First-principles data

A defect pair of a vacancy on the O sublattice and a substitutional Mg impurity at the Ti site in rutile titanium dioxide (charge -1, spin 1/2, about C1 symmetry, nucleus: Ti with 6 O at 1.92 to 2.00 Å, 3.58 Å from the atom with the most spin, mean of 2 alike) was studied in DD-PBE0 on HSE06 geometries (remark: not checked against measurements), where its quadrupole coupling constant eQV_zz/h for titanium-47 equals -14.0 MHz.